DFT-r2SCAN gives the zirconium-carbon pair (Zr_Si–C_O) in alpha-quartz silicon dioxide in P3221 (charge +2, C1 symmetry, atom: the defect's C, with 1 O, 1 Si and 1 Zr as neighbours) a single-atom (Einstein) wavenumber (stiffest axis, with all other atoms held) of 1254 cm-1, a single-atom (Einstein) wavenumber (middle axis, with all other atoms held) of 601 cm-1 and a single-atom (Einstein) wavenumber (softest axis, with all other atoms held) of 441 cm-1. DFT-r2SCAN predicts that P_N at a c-type screw threading dislocation in gallium(III) nitride (GaN) in P63mc (b = [0001], u = [0001], lowest-energy core of those found, linear defect density 1/(10.4 Å)) (remark: not checked against measurements) has a transition level above the bulk valence band (+2/+1, at the core) of 1.19 eV and a transition level above the bulk valence band (+1/0, at the core) of 1.27 eV. CCSD(T)//PBE0-D3(BJ) predicts that the gas-phase reaction RuF → Ru + F (remark: not checked against measurements; spin-orbit coupling is treated only roughly) has a bond dissociation enthalpy at 298 K of 394.9 kJ/mol. ωB97X-D3(BJ) predicts that an intermediate of the gas-phase ligand exchange Pt(MeCp)(CH3)3 + AlCl3 → Pt(CH3)3Cl + Al(MeCp)Cl2 (total spin 0, having both the existing and the new bonds) has a Pt-C distance (bond that the reaction breaks) of 2.58 Å, a Pt-C Mayer bond order (bond that the reaction breaks) of 0.44, a Al-Cl distance (bond that the reaction breaks) of 2.19 Å, a Al-Cl Mayer bond order (bond that the reaction breaks) of 0.92, a Pt-Cl distance (bond that the reaction forms) of 2.54 Å and a Pt-Cl Mayer bond order (bond that the reaction forms) of 0.28. ωB97X-D3(BJ) predicts that gaseous SnCl2(NH2)2⁺ (doublet, cation of: diamidodichlorotin) has a N-Sn-N angle of 99 degrees. transition-state theory on rev-vdW-DF2//r2SCAN+rVV10 gives the reaction SiMe3(NMe2) → SiMe3* + NMe2* (SiMe3(NMe2) = (dimethylamino)trimethylsilane) on amorphous HfO2 surface with 6.7 F atoms per nm² (1.19 nm² slab cell, gas phase at 10 Pa) (remark: this method missed its lab check on sticking probabilities; a lower path may exist; one patch of a glass that a learned potential made; the product can fall back, so it assumes a further step that takes 1 s; the slab has a lower form; with estimated vibrations) a log10 of the net rate per site in s⁻¹, ignoring competing reactions (150 °C) of -6.3, a log10 of the net rate per site in s⁻¹, ignoring competing reactions (250 °C) of -7.2, a log10 of the net rate per site in s⁻¹, ignoring competing reactions (350 °C) of -8.6 and a log10 of the net rate per site in s⁻¹, ignoring competing reactions (450 °C) of -9.6. r2SCAN+rVV10 with PBEsol's Born charges and ε∞ predicts that a perovskite cell of 4 SrTiO3 units with 1 of its titanium atoms replaced by hafnium ((111) film at +2% biaxial strain, space group P1, pseudocubic axes a ≤ b ≤ c, single domain at 0 K and fixed strain) (remark: this method missed its lab check; for one orientation of the dopants; the cell is polar, so this may be a frozen ferroelectric's response; r2SCAN+rVV10 missed a lab check of how strain shifts anatase's soft mode; omits the quantum motion that keeps real SrTiO3 non-polar) has a polarization induced by 1 MV/cm (normal to the film, in the softer sense) of 5.91 μC/cm² and an energy density stored at 1 MV/cm (normal to the film, in the softer sense) of 3.07 J/cm³. DFT-HSE06 predicts that amorphous indium gallium oxide (3:1 In:Ga) with one O replaced by N (O site with Ga–O = 1.97 Å and In–O = 2.12, 2.19, 2.32 Å before defect formation) (remark: a learned potential made the glass; not checked against measurements, and a related check on crystals missed; a single hole may be bound too weakly; one site in one model) has a transition level below conduction band (+1/0) of 0.35 eV, a transition level below conduction band (0/-1) of 0.28 eV, a transition level above valence band (+1/0) of 2.01 eV and a transition level above valence band (0/-1) of 2.09 eV. r2SCAN+rVV10 gives one V atom on free-standing graphene with a divacancy whose 4 rim atoms are replaced by N and O in turn (remark: not checked against measurements; leaving the opening costs more) a barrier to pass through the sheet from where it lands of 0.11 eV. harmonic transition-state theory on optB88-vdW//rev-vdW-DF2 predicts that splitting of Mo(PF2)2* into co-products Mo(PF2)* and PF2* on the (110) face of molybdenum (remark: the same calculation in rev-vdW-DF2 missed its lab check on barriers; only an estimate, as no saddle converged; a reactant or product has no intact minimum) has a log10 of the backward rate constant in s⁻¹ (300 °C, per site at unit coverages) of 8.5. r2SCAN+rVV10//rev-vdW-DF2 gives Al(acac) adsorbed on Ru(10-15) (acac: acetylacetonate) (remark: the same calculation in rev-vdW-DF2 missed its lab check) a formation energy (against Al(s), CH4(g), H2O(g) and H2(g)) of 0.90 eV. r2SCAN + Boltzmann transport with a constant mean free path gives YAu2Si2 in I4/mmm (r2SCAN structure) (remark: not checked against measurements) a transverse orbital magnetoresistance Δρ/ρ (averaged over three axes, with field times mean free path at 100 T nm) of 0.73 %, a transverse orbital magnetoresistance Δρ/ρ (averaged over three axes, with field times mean free path at 1000 T nm) of 23 %, a longitudinal orbital magnetoresistance Δρ/ρ (averaged over three axes, with field times mean free path at 100 T nm) of 0.59 % and a longitudinal orbital magnetoresistance Δρ/ρ (averaged over three axes, with field times mean free path at 1000 T nm) of 20 %. harmonic transition-state theory on optB88-vdW//rev-vdW-DF2 predicts that the reaction HCOOH* → COOH* + H* on Rh(111) precovered with 3.0 CH2CHCH2 per nm² (1.01 nm² cell) (remark: the same calculation in rev-vdW-DF2 missed its lab check on clean surfaces' barriers) has a log10 of the forward rate constant in s⁻¹ (200 °C) of 10.0, a log10 of the forward rate constant in s⁻¹ (300 °C) of 10.6, a log10 of the forward rate constant in s⁻¹ (400 °C) of 11.0 and a log10 of the backward rate constant in s⁻¹ (300 °C, per site at unit coverages) of 4.1. ωB97M-V//ωB97X-D3(BJ) gives gaseous NbCl5(NH3) (name: amminepentachloroniobium) a Nb 4d share of the extra electron's orbital in the relaxed anion of 68 %, a Cl 3p share of the extra electron's orbital in the relaxed anion of 25 %, a share of the extra electron's orbital in the relaxed anion that lies outside the free atoms' occupied shells of 6 % and a root-mean-square radius of the extra electron's orbital in the relaxed anion of 1.6 Å. HSE06 ΔSCF on r2SCAN geometries predicts that an In atom (neighbours O at 2.04, 2.06, 2.16 and 2.27 Å; H at 1.80 Å; nearest metal Zn at 2.78 Å; 1.8 Å from the defect) at interstitial H (charge -1; as H on metal; nearest metals In at 1.8 Å, Zn at 1.8 Å, In at 3.0 Å, Zn at 3.1 Å and Zn at 3.2 Å) in a-InGaZnO (In:Ga:Zn = 2:1:2) (remark: not checked against measurements; a learned potential made the glass; usually not the lowest form at this charge; without the cell's charged background, about 0.2 eV higher per unit of positive charge) has a core-level In 3d binding-energy shift (relative to its element's mean in the defect-free film) of -0.48 eV. r2SCAN with semicore states predicts that an O atom (bonded to 1 In and 2 Ga at 1.85 to 2.17 Å) in a-InGaZnO (In:Ga:Zn = 2:3:1) (pristine structure from quench run 2) (remark: such values missed their lab check; a learned potential made the glass) has a quadrupole coupling C_Q of ¹⁷O of 5.37 MHz. r2SCAN with HSE06 band edges predicts that manganese replacing yttrium in monoclinic Al3YN4 in Cm (ordered alloy) (remark: such peaks were too low in GaN; this method missed its lab check on levels) has an emission peak if radiative (electron capture at charge +1) of 1.07 eV. r2SCAN+rVV10//rev-vdW-DF2 predicts that scission of Si2H6* into SiH3SiH2* and H* on the (011) face of PtSi terminated by Si (axes b < a < c) (remark: the same calculation in rev-vdW-DF2 missed its lab check) has an activation barrier from the adsorbed reactant of 0.18 eV and an energy of the transition state relative to the gas-phase reactant of -0.19 eV. optB88-vdW//rev-vdW-DF2 gives HCHO* → CH2* + O* on the Si-terminated Mo5Si3(110) surface (remark: not checked against measurements) a reaction energy (each species adsorbed separately) of -1.00 eV. LAK on r2SCAN geometries gives a Zn atom (neighbours O at 1.92, 1.97 and 1.98 Å; nearest metal Zn at 2.87 Å; 1.93 Å from the defect) at an O vacancy (charge +1; the missing O was bonded to 1 In and 2 Zn; nearest metals Zn at 1.9 Å, Zn at 1.9 Å, In at 2.3 Å, Zn at 2.8 Å and Zn at 3.1 Å) in a-InGaZnO (In:Ga:Zn = 5:1:6) (remark: a learned potential made the glass; it may ionize in a larger cell; this form is never the stable one in HSE06) a net s spin on the atom (in its PAW sphere) of 0.036 electrons, a net p spin on the atom (in its PAW sphere) of 0.038 electrons and a net d spin on the atom (in its PAW sphere) of 0.009 electrons. rev-vdW-DF2//r2SCAN+rVV10 predicts that initially clean wurtzite ZnO (10-10) with 0.7 O per nm² replaced by Cl at 2 Cl per O (surface unit cell of 1.34 nm²) has a shift of the vacuum level from the unmodified surface (against the potential deep in the slab) of 0.27 eV. PBEsol on r2SCAN geometries gives vacancy-mediated migration of molybdenum in tantalum mononitride (TaN) in P-6m2 (substitutional on the Ta site, paired with V_Ta) (remark: not checked against measurements; activation energies built on it missed their lab check) a migration barrier (within the (001) plane) of 3.72 eV, a upper bound on the migration barrier (in all three dimensions) of 3.86 eV and a top of the highest hop in which the guest moves (above the lowest guest-vacancy pair) of 3.72 eV. harmonic transition-state theory on RPBE//rev-vdW-DF2 predicts that the surface step CuCl* + Si* → Cu* + SiCl* on the Cu(111) surface (remark: the saddle is only one stage's, and another may be higher; a lower minimum lies just before the saddle; DFT didn't follow the whole path) has a log10 of the forward rate constant in s⁻¹ (200 °C, per site at unit coverages) of 13.0, a log10 of the forward rate constant in s⁻¹ (300 °C, per site at unit coverages) of 13.1 and a log10 of the forward rate constant in s⁻¹ (400 °C, per site at unit coverages) of 13.1. HSE06 + Boltzmann transport with a constant mean free path gives LaRhIn in P-62m (r2SCAN-relaxed structure) (remark: the same calculation in r2SCAN missed its lab check; a component's sign depends on the scattering that is assumed) an ordinary weak-field Hall coefficient at 295 K (negative if electron-like) (field along a) of -1.58 ×10⁻¹⁰ m³/C, an ordinary weak-field Hall coefficient at 295 K (negative if electron-like) (field along c) of 0.074 ×10⁻¹⁰ m³/C and an ordinary weak-field Hall coefficient at 295 K (negative if electron-like) (averaged over directions) of -1.03 ×10⁻¹⁰ m³/C.